Simulation summary

- InTeS (space group P2₁/c, #14): r2SCAN+rVV10 shifted to the HSE06 gap calculated onset above band gap 0.61 eV, onset of direct absorption at 10 per μm 2.03 eV, direct absorption at 589 nm 14 per μm, efficiency of an ideal solar cell 0.5 μm thick by direct absorption 7.7 %